First-principles data

HfO2 (Pca21), C on Hf's site
functional: DFT (r2SCAN)
distance between C and its nearest neighbor O in the +4 charge state: 1.25 angstrom
off-center displacement of C (charge state +4): 1.15 angstrom
distance between C and its nearest neighbor O in the +3 charge state: 1.28 angstrom
off-center displacement of C (charge state +3): 1.27 angstrom
distance between C and its nearest neighbor O in the +1 charge state: 1.28 angstrom
off-center displacement of C (charge state +1): 1.27 angstrom

tetragonal zirconia, point defect C_Zr
functional: DD-RSH-CAM
distance between C and its nearest neighbor O in the -4 charge state: 1.40 angstrom
off-center displacement of C (charge state -4): 2.20 angstrom